Simulation summary

LAK gives AgCo (P6_3/mmc) a magnetic moment per atom of 0.88 μB/atom.
HSE06@PBE predicts that a sheet of CaCl2 has an ionisation energy of 9.18 eV.
PBE gives ordered Mg0.5Cd0.25Zn0.25S (I-42m) (-2.4% (001) biaxial strain) a low-frequency dielectric constant of 8.0.
HSE06@PBE gives BaCaMg4As4 (P2/m) (-2.4% biaxial strain in the (001) plane) a computed E_g of 1.55 eV.